Calculated properties

r2SCAN predicts that orthorhombic Ca₂TiO₄ (space group No. 70) has an average volume per atom of 14.3 Å³ per atom.
r2SCAN+U predicts that CaCoTe2O8 (space group Cmmm) has a conduction-band density-of-states effective mass of 0.46 m_e, a N_c at room temperature of 7.7e+18 cm⁻³, a spacing of the two lowest conduction bands in the spin channel of the CBM of 1.11 eV, a m_h* of 5.1 m_e, a density of states effective mass of holes of 5.5 m_e and an effective valence band density of states (300 K) of 3.3e+20 cm⁻³.
r2SCAN predicts that orthorhombic LiAlP₄O₁₂ (space group No. 60) has a conduction-band effective mass of 0.56 m_e.
HSE06 predicts that orthorhombic BaSrMgP₂ (space group No. 36) has a computed bandgap energy of 1.64 eV.
r2SCAN gives Ca2Pt2Sb (space group C2/c) an imaginary dielectric function ε_2 (interband only) at 0.5 eV of 30, an imaginary dielectric function ε_2 (interband only) at 0.75 eV of 18, an imaginary dielectric function ε_2 (interband only) at 1 eV of 21, an imaginary dielectric function ε_2 (interband only) at 1.25 eV of 18, an imaginary dielectric function ε_2 (interband only) at 1.5 eV of 13 and an imaginary dielectric function ε_2 (interband only) at 2 eV of 15.
r2SCAN + SOC predicts that orthorhombic BPSe₄ (space group No. 16) has a spin-splitting energy ΔE (VB) of 0.00 meV, a SOC-induced conduction-band spin splitting of 0.00 meV and a spin-splitting coefficient α_CB of 0.09 eV Å.
r2SCAN gives trigonal TiTa₂Fe₈Al (space group No. 156) a 3p orbital population per Al atom (occupied states) of 2.6 and a normalized first moment of the occupied Al 3p projected density of states about E_F of -3.73 eV.
r2SCAN predicts that orthorhombic NbPd₆Au₅ (space group No. 65) has an electronic density of states N(E_F) with SO coupling of 0.32 per eV per atom.